Task: estimate the r2SCAN+rVV10 result for the reaction Ga-O-H* + ZnEt2 → Ga-O-ZnEt* + C2H6 (next cycle's ligand exchange; following O-H* + GaMe3 → O-GaMe2* + CH4 and then O-GaMe2* + H2O → O-GaMe(OH)* + CH4 and then O-GaMe(OH)* + H2O → O-Ga(OH)2* + CH4; the grafted Ga is bonded to one O and one OH of the surface) on (101) face of α-cristobalite (SiO₂) bearing 4.9 single silanols (≡Si–OH) per square nanometre (1.63 nm² surface cell) (remark: the starting surface has a lower form).
Answer: product bond length r(Zn–O) for the newly formed bond 1.79 Å